crystal & space group & system & method & remark & result \\
\hline
hydroxylated monoclinic ZrO$_2$(-111) facet bearing 4.5 bridging OH groups per square nanometer & - & inhibitor layer of butylphosphonic acid (bound by BuPO3H2 + OH* → PC4H10O3* + H2O), 1.33 nm² supercell & r2SCAN+rVV10 & this method missed its lab check on layers' densities and losses & coverage at saturation, defined by site exhaustion or by further molecules gaining over 1.0 eV less than the first 4.5 molecules per nm² \\
adsorbed Al atom (Al_ad) on free-standing monolayer 1T-PtS$_2$ & - & - & r2SCAN+rVV10 & the same atoms are lower as another defect; not checked against measurements & formation energy of the neutral defect relative to bulk fcc Al 1.27 eV \\
Al3Sc & Pm-3m & free-standing 3.07 nm thick (111) film, 13 atomic layers, with 3.5 N atoms/nm² adsorbed in an ordered layer on the top face, 300 K, current along [1-21] & r²SCAN & not checked against measurements & ballistic electrical conductance per unit transverse length 13.6 G₀/nm; area-normalized ballistic conductance 0.345 ×10¹⁵ S/m²; ballistic conductance per unit area relative to bulk 0.613; conductivity relative to bulk at the same constant relaxation time 0.420; ballistic conductance relative to the clean film along the same crystal direction 0.942 \\
bare Mo(110) surface & - & C atom (in C5H4; bonded to 2 C, and to 2 Mo of the surface) of the adsorbed product of the step C5H5* → C5H4* + H* (earlier: Cp is adsorbed alone), surface coverage 0.89 nm⁻² & PBEsol ΔSCF on r2SCAN+rVV10 geometries & its lab check passed, but had no case like this; the product may have lower forms & E$_B$(C 1s) (E$_F$ = 0, calibrated to one experimental line) 284.08 eV \\
single Mo atom on freestanding 1H-MoS$_2$ monolayer with two adjacent S column vacancies (four S atoms missing) & - & - & r2SCAN+rVV10 & this method missed its lab check & E$_{ads}$ at the most favorable site, referenced to the isolated atom, positive for binding 4.87 eV; energy relative to bulk Mo at its deepest site 1.12 eV; energy of the most strongly bound site measured from the adatom state on the pristine sheet -3.69 eV \\
RuAl & Pm-3m & free-standing 1.2 nm diameter [110] nanowire, 36 atoms per repeat, as Al18Ru18, 300 K, current along the wire & PBEsol on rescaled r2SCAN geometries & not checked against measurements; functionals differ widely on its moments & ballistic conductance G$_b$ with E$_F$ shifted by -0.2 eV 7.66 G₀; ballistic conductance G$_b$ with E$_F$ shifted by -0.1 eV 6.53 G₀; ballistic conductance G$_b$ with E$_F$ shifted by +0.1 eV 6.10 G₀; ballistic conductance G$_b$ with E$_F$ shifted by +0.2 eV 4.94 G₀ \\
gas-phase dissociative ionization e⁻ + AlH2(hmds) → AlH2⁺ + hmds + 2 e⁻ & - & hmds: bis(trimethylsilyl)amido & r2SCAN-D4//ωB97X-D3(BJ) & not checked against measurements & thermodynamic threshold (T = 0 K) 11.77 eV \\
one In atom filling a single Nb vacancy 1.2 Å beneath the Si-terminated (10-12) facet of NbSi$_2$ & - & In shifts off the site during geometry optimization & RPBE on rescaled rev-vdW-DF2 geometries & the same calculation in rev-vdW-DF2 missed its lab check on pure metals & E$_{form}$(In_Nb) with respect to InH$_3$(g) − 3/2 H$_2$(g) and solid Nb -0.17 eV; energy of the impurity at this site relative to the same kind of site 4.1 Å deep (negative means more stable here) -2.71 eV \\
the reaction SiH3CH3* → CH3* + SiH3* on Si-terminated C54-TiSi2(111) & - & - & harmonic transition-state theory on RPBE//rev-vdW-DF2 & the reactant is unbound in this method, so this means little & log10(k$_f$/s⁻¹) at 200 °C 2.8; log10(k$_f$/s⁻¹) at 300 °C 4.4; log10(k$_f$/s⁻¹) at 400 °C 5.4 \\
amorphous Si$_4$O$_5$N$_2$ network & - & one HF molecule & PBE0-D3(BJ) on r2SCAN+rVV10 geometries & not checked against measurements; a learned potential made the glass; for the intact gas, which may also react with the glass; in some cells the gas reacts beyond the saddle, or one of the path's saddles is unconfirmed, so the barrier may be too low, or the top is approximate, as no saddle converged & median permeation barrier over 5 cells (highest point on the lowest-barrier path through the glass, relative to the free gas) 0.61 eV; overall diffusion barrier along the optimal minimum-energy path (MEP) through the glass, referenced to the lowest-energy site (5-cell median) 1.11 eV \\
short-circuited ZrB$_2$(0001)/AlN(0001)/ZrB$_2$(0001) capacitor with a wurtzite film and Zr-terminated electrodes & - & monodomain film of 8 cation layers, abrupt interfaces, ZrB$_2$ in the AlB$_2$ structure strained to match it, layer 1 at the tail of the polarization vector & r2SCAN+rVV10 & not checked against measurements & PDOS of cation plane 1 at the Fermi level 0.0052 per eV per cation; PDOS of cation plane 2 at the Fermi level 0.00032 per eV per cation; PDOS of cation plane 3 at the Fermi level 4.6e-05 per eV per cation; PDOS of cation plane 4 at the Fermi level 6.9e-06 per eV per cation; PDOS of cation plane 5 at the Fermi level 2.9e-05 per eV per cation; PDOS of cation plane 6 at the Fermi level 0.00026 per eV per cation \\
native oxide of tungsten, modeled as amorphous WO$_3$ with 4.1 OH per nm² & - & reaction O-H* + Ru(tmm)(CO)3 → O-Ru(CO)3(tmm·H)* (Ru(tmm)(CO)3 = tricarbonyl(trimethylenemethane)ruthenium), surface cell area 1.46 nm², p = 10 Pa & transition-state theory on rev-vdW-DF2//r2SCAN+rVV10 & this method missed its lab check on sticking probabilities; one patch of a glass that a learned potential made & Arrhenius parameter E$_a$ for the rate constant from the adsorbed state at 250 °C 0.83 eV; log10 of the rate constant from the adsorbed state in s⁻¹ at 250 °C 4.6; log10 of the reverse rate constant in s⁻¹ at 250 °C 2.8; log10 of the site-normalised forward rate (s⁻¹) at 250 °C, reverse step neglected -3.8 \\
CH$_3$NC adsorbed on the Ir(111) surface & - & - & RPBE//rev-vdW-DF2 & the same calculation in rev-vdW-DF2 missed its lab check & ΔE$_f$ (vs. CH$_4$(g), NH$_3$(g), H$_2$(g)) 2.71 eV \\
amorphous Ga-Zn oxide (Ga:Zn = 1:2) & - & H atom (of a hydroxyl; nearest O at 0.972 and 2.23 Å; its O has Zn at 2.03 Å (which has 4 O), Zn at 2.12 Å (4 O), Zn at 2.13 Å (4 O)) at interstitial H (charge +1; as a hydroxyl; nearest metals Zn at 2.5 Å, Zn at 2.5 Å, Zn at 2.5 Å, Zn at 2.9 Å and Ga at 2.9 Å) & LAK on r2SCAN geometries & such values missed their lab check, which had only other elements; a learned potential made the glass & ²H NMR quadrupolar coupling parameter C_Q 0.281 MHz; η$_Q$ 0.04 \\
phosphorus at a Σ7 (321)[-111] symmetrical tilt grain boundary in body-centered cubic tungsten & - & interstitial, 1.06 solute atoms/nm² & LAK + Landauer transport & the same calculation in r2SCAN missed its lab check on pure metals' clean boundaries; may not be converged & excess specific resistance relative to the clean boundary 0.15 fΩ m²; specific resistance 1.52 fΩ m²; mean electron reflectance 52.4 %; G/A (Landauer) 0.3452 ×10¹⁵ S/m² \\
the reaction Ru(chd)(CO)3* → Ru(cyclo[CH2CHCHCHCHCH])(CO)3* + H* on Ru/Si-terminated CsCl-type RuSi(110) & - & chd: 1,3-cyclohexadiene & RPBE//rev-vdW-DF2 & this method puts whole depositions too far uphill & reaction energy with each species adsorbed separately 0.41 eV \\
ruthenium & Fm-3m & Se substituting for Ru at an intrinsic stacking fault (ISF) on (111), bulk site taken as the zero of energy & r2SCAN (VASP) & not checked against measurements; the reference site may not be converged & E$_{seg}$ (hexagonal stacking, 1.1 Å from the fault midplane) 0.675 eV; site energy at 3.2 Å from the fault center (cubic stacking) 0.236 eV; site energy at 5.4 Å from the fault center (cubic stacking) -0.014 eV; site energy at 9.8 Å from the fault center (cubic stacking) -0.043 eV \\
clean cubic TaN(100) in a distorted geometry & - & surface Ta atom (bonded to 5 N, and to F and C of the adsorbate; 0.1 Å below the adsorbate-free surface's top heavy atom) beside reacted hexafluorobutadiene (split into C4F2 (on N and Ta) and 4 × F (on Ta)), surface coverage 0.65 nm⁻² & r2SCAN+rVV10 & the thin slab distorts; the surface is metastable, as it has a lower form; other products may be lower & min. Ta-N bond distance 2.13 Å; longest Ta-N bond distance 2.46 Å; distance from surface Ta to the bonded F atom of the adsorbate 1.88 Å; distance from surface Ta to the bonded C atom of the adsorbate 2.16 Å \\
PH$_3$ adsorbed on the (110) facet of Mo$_3$Si with Si as the terminating layer & - & - & detailed balance with unit sticking on rev-vdW-DF2 & this method missed its lab check on binding energies & log10 of the rate constant for desorption in s⁻¹ at 200 °C 3.0; log10 of the rate constant for desorption in s⁻¹ at 300 °C 5.2; log10 of the rate constant for desorption in s⁻¹ at 400 °C 6.8 \\
cubic yttrium oxide & - & interstitial Ta atom & r²SCAN & - & Q$_{Bader}$(Ta), q = -1 0.50 e \\
HCN adsorbed on Co(0001) & - & - & detailed balance with unit sticking on optB88-vdW//rev-vdW-DF2 & the same calculation in rev-vdW-DF2 missed its lab check on binding energies & log10 of the rate constant for desorption in s⁻¹ at 200 °C -1.4; log10 of the rate constant for desorption in s⁻¹ at 300 °C 1.7; log10 of the rate constant for desorption in s⁻¹ at 400 °C 3.9 \\
W(110)/amorphous Al$_2$O$_3$/W(110) stack & - & mean line of the regular O atoms 3 to 5.5 Å from the metal in the amorphous Al2O3 in a stack & r2SCAN ΔSCF & one small model of the interface; the stack has a lower, rebuilt form; the oxide's binding energies are probably too high & E$_B$(O 1s) relative to E$_F$, calibrated to one measured peak 532.00 eV \\
SiClN(CH$_3$)$_2$/PtSi(011), Si-terminated, axes b < a < c & - & - & rev-vdW-DF2 & - & sum of net atomic Bader charges over the adsorbate 0.04 e; adsorbate-induced work function change, one adsorbate per 1.58 nm² -0.69 eV; highest-frequency harmonic mode of the adsorbate 3037 cm-1 \\
α-quartz SiO2(0001) with 9.7 geminal silanols per nm², then modified (added HCl: 4.2 per nm²) & - & recoil ejection of H3O from the surface, kick along the outward normal to the group H3O as a whole, which has no covalent bonds to the surface and whose O is outermost, 1.44 nm² cell at 0 K & HSE06 on r2SCAN geometries & not checked against measurements; it's an ion on the surface but leaves neutral, so this includes moving an electron & neutral H$_3$O removal energy at frozen geometry 6.79 eV \\